Computed values

magnesium arsenide (MgAs$_{2}$) (space group I4$_{1}$22) by r2SCAN+rVV10 → electron band mass 0.15 m_e
Li$_{4}$CuNCl$_{2}$ (space group Immm) by AM05 → electron band mass 0.46 m_e
yttrium scandium gallium nitride (Y$_{2}$ScGaN$_{4}$) (space group Pmmm) by DFT (PBEsol) → electron band mass 0.18 m_e
Cs2Mg2PBi (space group P4mm) by r2SCAN meta-GGA (remark: doubtful: two programs disagree under PBEsol) → electron band mass 0.38 m_e
SnTiSiGeO$_{7}$ (space group P1) by TASK (remark: doubtful) → electron band mass 4.33 m_e
K3RbLi2Bi2 (space group Pm) by HISS → electron band mass 0.15 m_e
Cu3VSe3Te (space group R3m) by vdW-DF-C09 → electron band mass 1.44 m_e
calcium indium aluminum sulfide (CaInAlS$_{4}$) (space group Cmcm) by mTASK → electron band mass 0.40 m_e